First-principles data

h-BN in P63/mmc, C on N's site next to Si on B's site, at the measured lattice, charge +1, spin 1/2, about Cs symmetry, nucleus: N with 3 B at 1.43 to 1.46 Å, 2.47 Å from the atom with the most spin, mean of 2 alike by HSE → principal component of A(¹⁴N) with the smallest absolute value 0.67 MHz, principal component of A(¹⁴N) with the second-largest magnitude 1.12 MHz, ¹⁴N HFC tensor principal value of greatest magnitude 6.51 MHz, core-polarization correction to the ¹⁴N Fermi-contact hyperfine coupling -1.83 MHz